{"compound": "BaCuSn2Ge", "space_group": "I4mm, #107", "method": "LAK", "remark": "doubtful: it includes the strain energy of another functional's geometry", "energy of mixing from BaCuSn3 and BaCuGe3 in the I4mm structure [meV/atom]": 12.25}